Computed values

When CoPd2Au2Cu (Pm) is calculated with PBE, the minimum first-shell distance around Pd is 2.571 angstrom and the longest Pd bond length in the first coordination shell is 2.906 angstrom.
When VPd3Ni2SiGe2 (Pm) is calculated with PBEsol, the minimum first-shell distance around Pd is 2.488 angstrom and the longest Pd bond length in the first coordination shell is 3.178 angstrom.
When PdNi3GeSi3 (Pm) is calculated with PBE, the minimum first-shell distance around Pd is 2.375 angstrom and the longest Pd bond length in the first coordination shell is 2.799 angstrom.
We ran LDA on PtPd2NiSi4 (Pm) and found that its minimum first-shell distance around Pd is 2.388 angstrom and its longest Pd bond length in the first coordination shell is 2.824 angstrom.